DFT results

formula; space group; system; functional; remark; ²⁷Al Fermi contact coupling A_iso [MHz]; ²⁷Al anisotropic hyperfine constant b (A∥ = a + 2b) [MHz]
aluminium nitride (AlN); -; Li_Al–Y_Al pair, charge -1, spin 1/2, about Cs symmetry, nucleus: Al with 4 N at 1.87 to 1.90 Å, 3.09 Å from the atom with the most spin; DD-PBE0 on HSE06 geometries; the isotropic part lacks core polarization; 3.52; 0.40
α-Al2O3; R-3c; C on O's site next to La on Al's site, charge +1, spin 1/2, about C1 symmetry, nucleus: Al with 5 O at 1.83 to 1.98 Å and 1 C at 2.26 Å, 2.26 Å from the atom with the most spin; hybrid DFT (HSE06); "this charge is never the stable one; the isotropic part lacks core polarization"; 68.6; 8.15